Au2Ag7Ga2 (space group C2/m), (010) surface, 4.0 Å film by HSE06 hybrid DFT (remark: doubtful) -> D(E) averaged from about 0.2 eV below to about 0.2 eV above EF 0.317 states/eV per atom
Ni6Sc2Si, thin film exposing the (100) face, ca. 8 Å thick, in the ordered crystal's own setting, outermost Ni sites occupied by Pt by DFT (PBEsol) -> D(E) averaged from about 0.2 eV below to about 0.2 eV above EF 0.617 states/eV per atom
BiBrMnSe2, thin film exposing the (001) face, around 13 angstroms thick, outermost bismuth swapped out for arsenic by DFT (PBEsol) -> D(E) averaged from about 0.2 eV below to about 0.2 eV above EF 0.260 states/eV per atom, spin polarization near EF 70.27 %, maximum site-projected spin moment 4.263 μB
Pt3Ni4 (space group R3m) by DFT (PBEsol) -> D(E) averaged from about 0.2 eV below to about 0.2 eV above EF 1.565 states/eV per atom, spin polarization near EF -65.00 %, maximum site-projected spin moment 0.804 μB